DFT results

compound; symmetry; functional; mean atomic volume [Å³/atom]
Al3GaInB3N8; Pm; GGA-PBEsol; 9.2